DFT results

r²SCAN gives the W-Os compound WOs [Pm$\bar{3}$m] a formation energy of 0.45 eV per atom.